Simulation summary

| Crystal | Space group | Case | measured | Method | Remark | Electron affinity [eV] |
|---|---|---|---|---|---|---|
| ordered W₀.₅Mo₀.₅S₁.₇₅Se₀.₂₅ | Pm, monoclinic | two-dimensional (2D) nanosheet, 2 layers | - | PBE+D3(BJ) | doubtful | 3.87 |
| tetragonal zirconium oxysulfide(101) | P4/nmm, tetragonal | 9.3 Å film | - | DFT (r2SCAN) | - | 3.94 |
| ZrHf₂SeS₅ | - | two-dimensional (2D) nanosheet | - | DFT (r2SCAN) | - | 5.15 |
| ordered HfSe₁.₅S₀.₅ | Cm, monoclinic | two-dimensional (2D) nanosheet, 3 layers | - | PBE+rVV10L | - | 5.15 |
| hexagonal cadmium sulfide(112̄0) | - | 6.2 Å film | CdS (P63mc): electron affinity 4.5 eV (approximate value) | DFT (PBEsol) | - | 4.05 |
| ordered Ga₀.₆Al₀.₄P(112̄0) | R3m, rhombohedral | 7.7 Å film | - | PBE+D3 | - | 4.38 |
| ordered Sc₀.₈Ga₀.₂N(110) | C2/m, monoclinic | 8.9 Å film | - | DFT (PBE) | - | 2.62 |
| PtZrHfS₆ | - | two-dimensional (2D) nanosheet | - | HSE06@PBE | - | 4.66 |
| monoclinic InGaO3 | C2/m | (100) surface, 12.7 Å film | - | DFT (PBE) | - | 4.81 |
| AlGa₂As₃(010) | Imm2, orthorhombic | 18.3 Å film | - | PBE+D3 | - | 4.10 |
| ordered MoS₁.₅Se₀.₅ | C2/m, monoclinic | two-dimensional (2D) nanosheet, 2 layers | - | DFT-LDA | - | 4.51 |
| GaInAl₄Se₆ | - | two-dimensional (2D) nanosheet | - | DFT (PBE) | doubtful | 3.80 |